First-principles data

rhombohedral ordered MgAl0.5In1.5S4 (R-3m); PET-OMAD-S (machine-learned potential); Voigt–Reuss–Hill shear modulus: 25.50 GPa; E_Hill: 68.18 GPa; maximum phonon frequency at Γ (simulation cell): 361.6 cm⁻¹; ΔH_mix relative to MgIn2S4 (Fd-3m) and MgAl2S4 (Fd-3m): 11.01 meV per atom